DFT results

Compound; Symmetry; Functional; Remark; Energy of mixing from LiGaO2 and LiGaS2 in the Pna21 structure [meV/atom]
Li2Ga2S3O; Pc; WC; doubtful: it includes the strain energy of another functional's geometry; 22.03